Simulation summary

Compound & Space group & Method & Intraband plasma frequency [eV] & Fermi velocity vF (rms) [×10⁵ m/s] & ρλ [×10⁻¹⁶ Ω m²] & Plasma frequency along the direction where it is lowest [eV] & ωp,max [eV] & Best-axis ρλ [×10⁻¹⁶ Ω m²] \\
\hline
Pd5Zn2In & Pbam & r2SCAN meta-GGA & 4.54 & 7.10 & 18.0 & 4.21 & 5.08 & 15.7 \\
PdAu6 & P4/mmm & r2SCAN meta-GGA & 6.27 & 10.1 & 13.1 & 6.13 & 6.33 & 13.1 \\